First-principles data

At the DFT-HSE06 level, an O vacancy near the SiO2/4H-SiC interface on the polar basal-plane faces (3.1 Å into the amorphous SiO2 from interface 1, the Si face, (0001), of 4H-SiC against SiO2, total charge 0, reaction: Si-Si + H2O → Si-OH + H-Si) (remark: one path at one site in one model; a route with other bond changes is lower; not checked against measurements) shows an E_TS − E(site⁰) − E(H2O, gas) of 3.25 eV.
According to RPBE, a regular Hf-O bond near the interface of orthorhombic Hf0.5Zr0.5O2(100) on amorphous SiO2 (0.2 Å into the orthorhombic Hf0.5Zr0.5O2 from interface 1, total charge 0, reaction: among the atoms of Hf-O + H2O, a step that breaks Hf-O, O-Si and O-H and forms O-H) (remark: one path at one site in one model; a more direct path may be much lower; not checked against measurements) has an E_TS − E(site⁰) − E(H2O, gas) of 0.49 eV.
According to RPBE, a regular Si-O bond near the interface of SiO2 on the polar faces of GaN (1.3 Å into the amorphous SiO2 from interface 1, the Ga face, (0001), of GaN against SiO2, total charge 0, reaction: Si-O + H2O → Si-OH + H-O) (remark: one path at one site in one model; an end point may not be fully relaxed; more than one step, with one saddle converged; not checked against measurements) has an E_TS − E(site⁰) − E(H2O, gas) of 1.48 eV.
According to RPBE, a regular Si-Si bond near the interface of SiO2 on Si0.75Ge0.25(001) strained to Si (1.6 Å into the Si0.75Ge0.25 from interface 1, total charge 0, reaction: among the atoms of Si-Si + H2O, a step that breaks Si-Si and O-H and forms Si-O, Si-H and Si-O) (remark: one path at one site in one model; a more direct path may be much lower; not checked against measurements) has an E_TS − E(site⁰) − E(H2O, gas) of 2.57 eV.
According to DFT-r2SCAN, regular network Zn-O bond near the interface of a-InGa3Zn2O8 with an a-Al2O3 overlayer (0.5 Å into the amorphous InGa3Zn2O8 from interface 2, total charge 0, reaction: among the atoms of Zn-O + H2O, a step that breaks O-Al, Al-O and O-H and forms In-O, O-Al and O-H) (remark: one path at one site in one model; a more direct path may be much lower; not checked against measurements) has an E_TS − E(site⁰) − E(H2O, gas) of 0.56 eV.
According to RPBE, ordinary Si–Si bond in the vicinity of the Si(001)/Si4O5N2 interface (0.1 Å into the amorphous Si4O5N2 from interface 2, total charge 0, reaction: among the atoms of Si-Si + H2O, a step that breaks Si-Si and O-H and forms Si-H, Si-O and Si-H) (remark: one path at one site in one model; a more direct path may be much lower; not checked against measurements) has an E_TS − E(site⁰) − E(H2O, gas) of 2.68 eV.
At the DFT-r2SCAN level, regular network Al-O bond near the interface of a-SiO2 with an a-Al2O3 overlayer (0.6 Å into the amorphous Al2O3 from interface 1, total charge 0, reaction: Al-O + H2O → Al-OH + H-O) (remark: one path at one site in one model; the bonds that change differ from those named; an end point may not be fully relaxed; more than one step, with one saddle converged; not checked against measurements) shows an E_TS − E(site⁰) − E(H2O, gas) of -0.02 eV.
At the r²SCAN+rVV10 level, a regular Si-N bond near the interface of Si3N4 on Si(001) (0.5 Å into the Si from interface 1, total charge 0, reaction: Si-N + H2O → Si-OH + H-N) (remark: one path at one site in one model; not checked against measurements) shows an E_TS − E(site⁰) − E(H2O, gas) of 0.43 eV and an energy change from the isolated neutral site and gaseous H2O to the final state of -0.17 eV.